According to r2SCAN, YCu2Si2 (I4/mmm) has a r2SCAN electron-phonon resistivity at 300 K in the lowest-resistivity direction of 9.28 μΩ·cm, a resistivity ratio of the least conductive to the most conductive direction at the r2SCAN level of 1.07, a phonon-limited resistivity at 77 K from the Ziman formula (r2SCAN) of 1.22 μΩ·cm, a r2SCAN relative temperature coefficient of the electron-phonon resistivity, d(ln ρ)/dT, at 300 K of 0.388 % per K, a r2SCAN Drude scattering time τ at 300 K of 19.4 fs and an intraband plasma energy at the r2SCAN level of 5.10 eV.
At the r2SCAN, for the best-conducting or the mean polarisation level, CuZrS2 (P3m1) shows a ħω at interband Im ε = 1 (best-conducting or mean polarization) of 0.31 eV.
At the r2SCAN level, cubic perovskite NaOsO3 shows an enthalpy of formation of -1.39 eV/atom.
At the phonons at Γ and the response to a field (r2SCAN+D4) level, Bi3Se2S2Cl (C2/m) shows an effective POP energy of 21 meV.
At the r2SCAN level, L12 PdCu3 (Pm-3m) shows a resistivity ρ at 300 K of 2.8 μΩ·cm.
According to PBEsol, LaAu2Al2 (P4/nmm) has a smallest principal value of the phonon-limited resistivity tensor at 300 K of 24.61 μΩ·cm, a resistivity anisotropy ρ_max/ρ_min of 1.85, a Ziman resistivity ρe-ph at T = 77 K of 5.63 μΩ·cm, a temperature coefficient of the phonon-limited resistivity at 300 K of 0.35 % per K, a Drude transport lifetime τtr at T = 300 K of 7.3 fs and a plasma frequency (PBEsol) of 4.81 eV.
At the derived from r2SCAN and from Eliashberg theory (on PBEsol's linear response) level, MoTcZn (I4mm) shows a superconducting thermodynamic critical field Bc at T = 0 K of 202 mT.
At the PBEsol level, SrCu2GeSb (P4/nmm) shows an enthalpy of formation of -0.44 eV/atom.